Calculated properties

compound, space group, case, functional, remark, result
GaTi2C MAX phase(10-10) slab, P63/mmc, thickness t = 10.5 Å, DFT-PBEsol, -, specific surface energy 2.8 J m-2
ZnAg2Cl4, I-4, "Se_Cl, dopant: Se, 12.5%", DFT (LDA), "doubtful: the cells may differ in a second way, such as a distortion that only some of them made, so their differences needn't come from the stated change", computed largest energy gap near the Fermi level 1.202 eV; computed energy separation between the highest filled and lowest empty states 0.155 eV
InCo2U2, P4/mbm, "La_U, substituted fraction x = 1/12", DFT (r2SCAN), -, density of states within about 0.4 eV of the Fermi energy 1.504 states/eV per atom
HgCd2Te3(0 1 0) slab, Imm2, thickness t = 13.8 Å, optB86b-vdW, doubtful: it includes the strain energy of another functional's geometry, specific surface energy 0.3 J m-2
SiTeI, C2/m, -, optB86b-vdW, -, computed largest energy gap near the Fermi level 1.054 eV; computed energy separation between the highest filled and lowest empty states 1.054 eV
Ca3BaGe2(1 1 0) slab, Pmc21, thickness t = 13.0 Å, rev-vdW-DF2, -, conduction band minimum below the vacuum level 2.4 eV
Rh4TiHf5, P4/mmm, -, PET-OMat-S (machine-learned potential), -, bulk modulus 155 GPa
PbSnBaTe3, C2/m, -, PET-MAD-S 1.6 (machine-learned potential), -, VRH shear modulus G 20.07 GPa; Young's modulus E in the Hill approximation 50.80 GPa; highest Gamma-point phonon wavenumber of the calculated cell 122.6 cm⁻¹; ΔE_mix vs. P-3m1 BaPb2Te3 and P-3m1 BaSn2Te3 2.137 meV per atom; Poisson's ratio νH in the Hill approximation 0.266; longitudinal wave speed cL in a polycrystal 3.150 km s⁻¹
PtLa(1 0 0) slab, Cmcm, thickness t = 3.9 Å, DFT (r2SCAN), -, specific surface energy 1.0 J m-2
Ti2ZnN, P63/mmc, "Hg substituting for Zn, 12.5% Hg", hybrid DFT (HSE06), -, density of states within about 0.4 eV of the Fermi energy 0.351 states/eV per atom
Sn2GeS3Se3, P3m1, "Br_S (site 2 of 3), substituted fraction x = 1/12", HSE06+D3(BJ), -, computed largest energy gap near the Fermi level 0.969 eV; computed energy separation between the highest filled and lowest empty states 0.000 eV
Mo3Ti(0 1 0) slab, Cmmm, thickness t = 11.2 Å, DFT (LDA), -, density of states within about 0.2 eV of the Fermi energy 1.069 states/eV per atom